Relaxed structures from a DFT study of Te on As's site at the Ga core of the Lomer edge dislocation in GaAs (F-43m)

They can include metastable forms and reference structures, such as a clean host or a free molecule. Learned potentials proposed many of the starting structures, and made any amorphous part.

The defect in the dipole's cell (As279Ga280Te, charge +1), relaxed in r2SCAN:
560
Lattice="19.9079 -20.1493 -2.0116 19.9108 20.1493 1.9971 0 0 16.0337" pbc="T T T"
Ga 19.948 -18.003 -0.008
As 22.043 -16.564 -0.009
As 18.073 -16.511 -0.008
Ga 24.432 -12.281 -0.01
Ga 20.441 -12.249 -0.008
Ga 16.547 -12.143 -0.006
Ga 12.633 -11.981 -0.006
As 26.511 -10.882 -0.011
As 18.532 -10.754 -0.007
As 22.453 -10.811 -0.01
As 10.615 -10.677 -0.006
As 14.639 -10.68 -0.006
Ga 8.629 -6.696 0
Ga 12.613 -6.691 -0.014
Ga 16.502 -6.564 -0.005
Ga 20.372 -6.478 -0.009
Ga 24.38 -6.469 -0.01
Ga 28.468 -6.378 -0.012
Ga 32.578 -6.378 -0.013
As 10.616 -5.385 -0.031
As 6.709 -5.259 -0.038
As 14.504 -5.222 -0.005
As 18.359 -5.039 -0.009
As 22.32 -5.028 -0.009
As 26.357 -4.975 -0.011
As 34.689 -4.976 -0.013
As 30.524 -4.854 -0.012
Ga 11.892 -1.235 -0.029
Ga 5.538 -0.825 -0.016
Ga 15.701 -0.822 -0.011
Ga 1.531 -0.744 -0.003
Ga 19.701 -0.744 -0.009
Ga 23.732 -0.7 -0.01
Ga 37.318 -0.699 -0.015
Ga 27.821 -0.622 -0.011
Ga 33.229 -0.621 -0.013
As 19.55 -19.402 1.997
Ga 18.292 -15.096 1.996
Ga 22.258 -15.139 1.995
As 20.328 -13.672 1.995
As 24.346 -13.735 1.993
As 16.477 -13.519 1.998
Ga 18.533 -9.361 1.997
Ga 22.456 -9.367 1.994
Ga 26.501 -9.392 1.993
Ga 30.523 -9.4 1.992
Ga 10.62 -9.341 1.999
Ga 14.631 -9.336 1.998
As 8.603 -8.032 2
As 12.625 -8.02 1.998
As 16.579 -7.933 1.998
As 20.472 -7.9 1.996
As 24.465 -7.929 1.994
As 28.511 -7.874 1.993
Ga 10.744 -4.134 2
Ga 6.648 -3.988 2
Ga 14.407 -3.857 1.999
Ga 18.172 -3.63 1.996
Ga 22.136 -3.598 1.995
Ga 26.222 -3.52 1.993
Ga 34.821 -3.521 1.991
Ga 30.523 -3.362 1.992
Te 8.757 -2.49 1.999
As 12.445 -2.496 1.999
As 5.073 -2.206 2.002
As 16.125 -2.209 1.997
As 20.054 -2.148 1.996
As 24.061 -2.118 1.995
As 36.981 -2.117 1.99
As 28.224 -2.024 1.993
As 32.823 -2.022 1.991
Ga 8.204 1.931 2.001
Ga 13.057 1.918 1.998
Ga 4.055 2.103 2.003
Ga 17.184 2.1 1.996
Ga 21.194 2.145 1.995
Ga 25.131 2.203 1.995
Ga 35.923 2.206 1.989
Ga 28.795 2.68 1.993
Ga 32.261 2.682 1.992
As 10.622 3.115 2
As 6.245 3.469 2.001
As 14.996 3.472 1.998
As 19.1 3.586 1.996
As 23.07 3.636 1.996
As 26.771 3.931 1.993
As 34.283 3.934 1.991
As 30.527 4.278 1.992
Ga 8.6 7.724 2
Ga 12.631 7.722 1.999
Ga 16.707 7.864 1.997
Ga 20.698 7.896 1.996
Ga 24.593 8.002 1.993
Ga 28.51 8.167 1.993
As 10.616 9.245 1.999
As 14.628 9.265 1.998
As 18.686 9.334 1.997
As 22.607 9.391 1.994
As 26.501 9.466 1.993
Ga 24.614 13.559 1.982
Ga 16.757 13.677 1.998
Ga 20.76 13.666 1.995
As 18.815 15.119 1.996
As 22.774 15.105 1.992
Ga 19.947 -18.002 4.001
As 22.041 -16.563 3.999
As 18.071 -16.511 4
Ga 24.432 -12.281 3.998
Ga 20.441 -12.249 4
Ga 16.547 -12.143 4.001
Ga 12.633 -11.981 4.003
As 26.511 -10.882 3.997
As 18.532 -10.754 4.001
As 22.453 -10.812 3.998
As 10.615 -10.677 4.005
As 14.639 -10.68 4.002
Ga 8.629 -6.696 4
Ga 12.613 -6.691 4.011
Ga 16.502 -6.564 4
Ga 20.372 -6.478 4
Ga 24.38 -6.469 3.998
Ga 28.468 -6.378 3.997
Ga 32.579 -6.378 3.996
As 10.617 -5.385 4.03
As 6.71 -5.258 4.038
As 14.504 -5.222 4.002
As 18.359 -5.039 4.001
As 22.32 -5.028 3.999
As 26.357 -4.975 3.997
As 34.689 -4.976 3.996
As 30.524 -4.854 3.996
Ga 11.892 -1.236 4.028
Ga 5.538 -0.825 4.02
Ga 15.701 -0.821 4.005
Ga 1.531 -0.744 4.009
Ga 19.701 -0.744 4.001
Ga 23.732 -0.699 3.999
Ga 37.318 -0.699 3.994
Ga 27.821 -0.622 3.998
Ga 33.229 -0.621 3.995
As 13.51 0.544 4.004
As 7.731 0.563 4.018
As 3.673 0.699 4.006
As 17.567 0.7 4.001
As 21.591 0.746 4
As 25.625 0.816 3.999
As 35.427 0.819 3.994
As 29.284 1.343 3.997
As 31.77 1.346 3.996
Ga 10.616 4.643 4.008
Ga 6.404 4.917 4.005
Ga 14.83 4.914 4.003
Ga 18.883 5.007 4.001
Ga 22.85 5.051 4
Ga 26.68 5.303 3.998
Ga 34.374 5.306 3.995
Ga 30.527 5.576 3.996
As 8.581 6.218 4.004
As 12.651 6.216 4.003
As 16.794 6.412 4.002
As 20.813 6.474 4
As 24.665 6.628 3.998
As 28.516 6.835 3.997
As 32.536 6.837 3.996
Ga 14.638 10.755 4.003
Ga 18.681 10.778 4.002
Ga 22.602 10.781 3.999
Ga 26.506 10.805 3.998
As 16.674 12.218 4.002
As 20.664 12.245 4
As 24.557 12.209 3.998
As 12.628 12.274 4.003
Ga 18.993 16.548 4.001
Ga 22.937 16.513 4
As 21.068 18.005 4
Ga 9.469 -1.096 4.19
As 19.551 -19.403 6.005
Ga 18.291 -15.095 6.004
Ga 22.256 -15.139 6.004
As 20.327 -13.672 6.003
As 24.342 -13.731 6.004
As 16.476 -13.518 6.006
Ga 18.533 -9.36 6.004
Ga 22.456 -9.366 6.002
Ga 26.5 -9.392 6.002
Ga 30.523 -9.399 6.001
Ga 10.616 -9.337 6.009
Ga 14.634 -9.339 6.008
As 8.604 -8.022 6.012
As 12.628 -8.026 6.013
As 16.579 -7.932 6.005
As 20.472 -7.9 6.004
As 24.464 -7.928 6.002
As 28.511 -7.874 6.001
Ga 10.625 -4.027 6.023
Ga 6.828 -3.852 6.018
Ga 14.404 -3.869 6.012
Ga 18.17 -3.628 6.006
Ga 22.135 -3.597 6.004
Ga 26.223 -3.52 6.002
Ga 34.825 -3.521 6
Ga 30.525 -3.361 6.001
As 8.793 -2.519 6.046
As 12.453 -2.52 6.025
As 5.106 -2.21 6.019
As 16.12 -2.214 6.008
As 20.054 -2.148 6.005
As 24.061 -2.118 6.003
As 36.987 -2.117 5.999
As 28.224 -2.024 6.002
As 32.825 -2.023 6
Ga 8.177 1.943 6.029
Ga 13.053 1.917 6.014
Ga 4.05 2.103 6.014
Ga 17.183 2.1 6.007
Ga 21.193 2.145 6.004
Ga 25.13 2.204 6.004
Ga 35.922 2.207 5.998
Ga 28.794 2.68 6.001
Ga 32.26 2.682 6
As 10.615 3.114 6.01
As 6.231 3.482 6.015
As 14.994 3.471 6.008
As 19.099 3.585 6.006
As 23.069 3.636 6.004
As 26.771 3.931 6.002
As 34.282 3.934 6
As 30.526 4.278 6.001
Ga 8.6 7.724 6.009
Ga 12.631 7.722 6.008
Ga 16.707 7.865 6.007
Ga 20.699 7.896 6.005
Ga 24.593 8.002 6.003
Ga 28.51 8.167 6.002
As 10.616 9.245 6.008
As 14.628 9.265 6.007
As 18.686 9.334 6.006
As 22.607 9.391 6.004
As 26.501 9.466 6.004
Ga 24.615 13.56 6.015
Ga 16.757 13.677 6.007
Ga 20.76 13.666 6.006
As 18.815 15.119 6.006
As 22.774 15.105 6.007
Ga 19.947 -18.002 8.009
As 22.04 -16.562 8.008
As 18.072 -16.511 8.008
Ga 24.43 -12.277 8.007
Ga 20.44 -12.249 8.008
Ga 16.548 -12.144 8.011
Ga 12.632 -11.979 8.011
As 26.51 -10.881 8.006
As 18.532 -10.754 8.009
As 22.451 -10.809 8.007
As 10.614 -10.675 8.013
As 14.64 -10.681 8.012
Ga 8.632 -6.677 8.014
Ga 12.606 -6.679 8.013
Ga 16.505 -6.567 8.011
Ga 20.373 -6.477 8.008
Ga 24.38 -6.469 8.006
Ga 28.468 -6.377 8.005
Ga 32.58 -6.378 8.004
As 10.619 -5.37 8.016
As 6.727 -5.225 8.013
As 14.509 -5.228 8.014
As 18.36 -5.039 8.009
As 22.321 -5.028 8.008
As 26.358 -4.975 8.006
As 34.691 -4.976 8.004
As 30.525 -4.854 8.005
Ga 9.403 -1.225 8.036
Ga 11.838 -1.229 8.021
Ga 5.55 -0.812 8.021
Ga 15.686 -0.821 8.011
Ga 1.535 -0.742 8.016
Ga 19.696 -0.743 8.009
Ga 23.73 -0.699 8.007
Ga 37.319 -0.698 8.003
Ga 27.82 -0.622 8.006
Ga 33.23 -0.621 8.004
As 7.749 0.536 8.017
As 13.487 0.533 8.013
As 3.673 0.699 8.017
As 17.558 0.696 8.009
As 21.588 0.745 8.008
As 25.624 0.816 8.008
As 35.427 0.819 8.002
As 29.284 1.343 8.005
As 31.77 1.346 8.004
Ga 10.616 4.642 8.015
Ga 6.4 4.923 8.019
Ga 14.83 4.914 8.012
Ga 18.883 5.008 8.01
Ga 22.85 5.051 8.009
Ga 26.68 5.303 8.006
Ga 34.373 5.306 8.004
Ga 30.527 5.577 8.005
As 8.581 6.219 8.014
As 12.651 6.216 8.012
As 16.794 6.412 8.011
As 20.813 6.475 8.009
As 24.665 6.628 8.007
As 28.516 6.835 8.006
As 32.536 6.837 8.005
Ga 14.638 10.755 8.011
Ga 18.681 10.778 8.011
Ga 22.6 10.778 8.012
Ga 26.511 10.809 8.008
As 16.674 12.218 8.011
As 20.665 12.245 8.011
As 24.554 12.202 8.018
As 12.628 12.274 8.012
Ga 22.967 16.519 8.011
Ga 19.004 16.551 8.01
As 21.086 18.001 8.009
As 19.551 -19.403 10.013
Ga 18.292 -15.096 10.013
Ga 22.256 -15.138 10.012
As 20.327 -13.671 10.013
As 24.343 -13.731 10.009
As 16.477 -13.519 10.014
Ga 18.534 -9.362 10.014
Ga 22.456 -9.366 10.012
Ga 26.501 -9.392 10.01
Ga 30.524 -9.399 10.009
Ga 10.616 -9.333 10.016
Ga 14.631 -9.336 10.015
As 8.605 -8.018 10.017
As 12.627 -8.021 10.015
As 16.581 -7.935 10.015
As 20.473 -7.9 10.013
As 24.465 -7.928 10.011
As 28.511 -7.874 10.01
Ga 10.62 -4.031 10.016
Ga 6.839 -3.86 10.017
Ga 14.395 -3.863 10.015
Ga 18.167 -3.627 10.013
Ga 22.134 -3.597 10.012
Ga 26.222 -3.52 10.01
Ga 34.827 -3.52 10.008
Ga 30.525 -3.361 10.009
As 8.792 -2.518 10.016
As 12.444 -2.516 10.016
As 5.117 -2.212 10.019
As 16.116 -2.214 10.014
As 20.052 -2.148 10.013
As 24.061 -2.118 10.011
As 36.989 -2.117 10.007
As 28.224 -2.024 10.01
As 32.826 -2.023 10.008
Ga 8.183 1.923 10.018
Ga 13.05 1.918 10.015
Ga 4.051 2.106 10.02
Ga 17.181 2.1 10.013
Ga 21.193 2.145 10.012
Ga 25.13 2.203 10.012
Ga 35.922 2.207 10.006
Ga 28.794 2.68 10.01
Ga 32.26 2.682 10.009
As 10.615 3.112 10.017
As 6.238 3.474 10.018
As 14.993 3.47 10.015
As 19.098 3.584 10.013
As 23.069 3.635 10.012
As 26.771 3.93 10.01
As 34.282 3.934 10.008
As 30.526 4.278 10.009
Ga 8.6 7.725 10.017
Ga 12.631 7.722 10.016
Ga 16.707 7.865 10.015
Ga 20.699 7.895 10.014
Ga 24.595 8.004 10.012
Ga 28.511 8.167 10.011
As 10.616 9.246 10.016
As 14.629 9.265 10.015
As 18.686 9.334 10.015
As 22.607 9.39 10.015
As 26.503 9.467 10.012
Ga 24.64 13.585 10.012
Ga 16.76 13.679 10.015
Ga 20.767 13.67 10.014
As 18.82 15.121 10.014
As 22.782 15.109 10.015
Ga 19.947 -18.002 12.017
As 22.04 -16.563 12.016
As 18.071 -16.511 12.017
Ga 24.432 -12.281 12.015
Ga 20.441 -12.249 12.017
Ga 16.548 -12.144 12.018
Ga 12.632 -11.98 12.019
As 26.511 -10.882 12.014
As 18.532 -10.754 12.019
As 22.454 -10.812 12.016
As 10.615 -10.676 12.019
As 14.64 -10.681 12.018
Ga 8.632 -6.677 12.021
Ga 12.606 -6.679 12.017
Ga 16.505 -6.567 12.018
Ga 20.372 -6.477 12.016
Ga 24.38 -6.469 12.015
Ga 28.469 -6.377 12.013
Ga 32.58 -6.378 12.013
As 10.619 -5.37 12.017
As 6.727 -5.225 12.021
As 14.509 -5.228 12.017
As 18.359 -5.039 12.017
As 22.321 -5.028 12.016
As 26.358 -4.975 12.014
As 34.691 -4.976 12.012
As 30.525 -4.854 12.013
Ga 9.403 -1.225 11.996
Ga 11.838 -1.229 12.011
Ga 5.55 -0.812 12.016
Ga 15.686 -0.821 12.016
Ga 1.535 -0.741 12.023
Ga 19.696 -0.743 12.017
Ga 23.73 -0.699 12.015
Ga 37.319 -0.698 12.011
Ga 27.82 -0.622 12.014
Ga 33.23 -0.62 12.012
As 7.749 0.536 12.019
As 13.487 0.533 12.016
As 3.673 0.699 12.022
As 17.558 0.697 12.017
As 21.588 0.745 12.016
As 25.624 0.816 12.016
As 35.427 0.819 12.01
As 29.284 1.343 12.014
As 31.77 1.346 12.013
Ga 10.616 4.642 12.018
Ga 6.4 4.923 12.017
Ga 14.829 4.913 12.018
Ga 18.882 5.006 12.017
Ga 22.85 5.05 12.016
Ga 26.68 5.302 12.014
Ga 34.373 5.306 12.012
Ga 30.527 5.576 12.013
As 8.58 6.219 12.02
As 12.65 6.216 12.02
As 16.794 6.411 12.018
As 20.812 6.472 12.017
As 24.665 6.627 12.015
As 28.516 6.834 12.014
As 32.536 6.837 12.012
Ga 14.639 10.756 12.019
Ga 18.684 10.779 12.018
Ga 22.609 10.788 12.016
Ga 26.513 10.813 12.015
As 16.676 12.219 12.019
As 20.668 12.247 12.017
As 24.563 12.216 12.015
As 12.629 12.275 12.02
Ga 22.976 16.525 12.017
Ga 19.006 16.552 12.018
As 21.089 18.002 12.017
As 19.55 -19.402 14.021
Ga 18.292 -15.095 14.021
Ga 22.258 -15.139 14.021
As 20.328 -13.672 14.021
As 24.346 -13.735 14.02
As 16.477 -13.519 14.023
Ga 18.533 -9.36 14.023
Ga 22.456 -9.366 14.019
Ga 26.501 -9.392 14.018
Ga 30.523 -9.4 14.017
Ga 10.616 -9.337 14.024
Ga 14.634 -9.339 14.022
As 8.604 -8.022 14.022
As 12.628 -8.026 14.017
As 16.579 -7.932 14.024
As 20.472 -7.9 14.021
As 24.465 -7.929 14.019
As 28.511 -7.874 14.018
Ga 10.625 -4.027 14.01
Ga 6.828 -3.851 14.016
Ga 14.404 -3.869 14.019
Ga 18.17 -3.628 14.02
Ga 22.136 -3.597 14.02
Ga 26.223 -3.52 14.018
Ga 34.825 -3.521 14.016
Ga 30.524 -3.361 14.017
As 8.793 -2.519 13.986
As 12.453 -2.52 14.008
As 5.106 -2.21 14.018
As 16.12 -2.214 14.02
As 20.054 -2.148 14.021
As 24.061 -2.118 14.02
As 36.987 -2.117 14.015
As 28.224 -2.024 14.018
As 32.825 -2.023 14.016
Ga 8.177 1.943 14.008
Ga 13.053 1.917 14.016
Ga 4.05 2.103 14.025
Ga 17.182 2.1 14.02
Ga 21.193 2.145 14.02
Ga 25.13 2.203 14.02
Ga 35.922 2.207 14.014
Ga 28.794 2.68 14.018
Ga 32.26 2.682 14.017
As 10.614 3.114 14.023
As 6.231 3.482 14.021
As 14.994 3.471 14.022
As 19.099 3.585 14.021
As 23.069 3.636 14.021
As 26.771 3.93 14.019
As 34.282 3.934 14.016
As 30.526 4.278 14.018
Ga 8.6 7.724 14.024
Ga 12.631 7.722 14.023
Ga 16.707 7.865 14.022
Ga 20.698 7.895 14.019
Ga 24.595 8.004 14.019
Ga 28.511 8.167 14.018
As 10.616 9.245 14.024
As 14.629 9.265 14.023
As 18.686 9.334 14.022
As 22.607 9.39 14.016
As 26.503 9.467 14.018
Ga 24.64 13.585 14.018
Ga 16.76 13.679 14.023
Ga 20.767 13.67 14.021
As 18.82 15.121 14.021
As 22.782 15.109 14.018
Ga 9.468 -1.096 15.843
As 13.51 0.544 16.026
As 7.731 0.563 16.018
As 3.672 0.699 16.033
As 17.567 0.7 16.025
As 21.591 0.745 16.025
As 25.625 0.816 16.024
As 35.427 0.819 16.019
As 29.284 1.343 16.022
As 31.77 1.346 16.021
Ga 10.616 4.643 16.025
Ga 6.404 4.918 16.031
Ga 14.83 4.914 16.026
Ga 18.884 5.008 16.025
Ga 22.85 5.051 16.024
Ga 26.68 5.303 16.023
Ga 34.374 5.306 16.02
Ga 30.527 5.577 16.022
As 8.581 6.218 16.029
As 12.651 6.216 16.028
As 16.794 6.412 16.027
As 20.813 6.475 16.025
As 24.665 6.628 16.023
As 28.516 6.835 16.022
As 32.536 6.837 16.02
Ga 14.638 10.755 16.027
Ga 18.681 10.778 16.026
Ga 22.6 10.778 16.02
Ga 26.511 10.809 16.022
As 16.674 12.218 16.027
As 20.665 12.245 16.023
As 24.554 12.202 16.012
As 12.628 12.274 16.028
Ga 22.967 16.519 16.022
Ga 19.004 16.551 16.026
As 21.086 18.001 16.024
